| crystal | system | theory | remark | Bader charge of Cl (ground state) [e] | Bader charge of Cl (with the core hole, counting its charge) [e] | adsorbate's gain of Bader electrons with the core hole (which overstates the charge transfer) |
|---|---|---|---|---|---|---|
| bare Co(0001) | Cl atom (in Cl3OW; bonded to W, and to 2 Co of the surface) of reacted WOCl4 (split into Cl3OW (on Co) and Cl (on Co)), coverage 1.19 per nm² | r²SCAN on r²SCAN+rVV10 geometries | other products may be lower | -0.56 | -0.05 | 0.66 |